Calculated properties

compound; case; method; remark; log10(r_net / s⁻¹) per site at 150 °C, competing reactions neglected; log10(r_net / s⁻¹) per site at 250 °C, competing reactions neglected; log10(r_net / s⁻¹) per site at 350 °C, competing reactions neglected
amorphous HfO2 film surface with an areal OH density of 6.7/nm²; "reaction O-[C3H9Si]* + Hf(OiPr)4 → O-Hf(OiPr)3* + [C3H9Si]OiPr (Hf(OiPr)4 = tetraisopropoxohafnium) at a full inhibitor layer of (dimethylamino)trimethylsilane (bound by SiMe3(NMe2) + H* → SiC3H9* + C2H7N; 2.5 per nm²), 1.19 nm² supercell, gas pressure 10 Pa"; transition-state theory on r2SCAN+rVV10; "not checked against measurements; crowded by its periodic images; one patch of a glass that a learned potential made; with estimated vibrations"; -9.9; -9.5; -9.2
bare (0001) face of ruthenium; "reaction HfCp2Me2 → Hf(C5H5)Me2* + C5H5* (HfCp2Me2 = bis(cyclopentadienyl)dimethylhafnium) at a full inhibitor layer of bis(dimethylamino)dimethylsilane (bound by SiMe2(NMe2)2 → SiC6H17N2* + ½ H2; 1.9 per nm²), less one molecule per cell,, 1.57 nm² supercell, gas pressure 10 Pa"; transition-state theory on r2SCAN+rVV10; "not checked against measurements; a product has no bond to the surface, and might desorb; an unconfirmed saddle; the product can fall back, so it assumes a further step that takes 1 s; with estimated vibrations"; -11.5; -9.1; -9.5